DFT results

1. Si, C–Te complex (CSi–TeSi), charge 0, C3v symmetry: HSE06 at r²SCAN's lattice mean C–Si distance over 3 neighbors of the defect C atom in a 64-site cell with one k-point 1.875 Å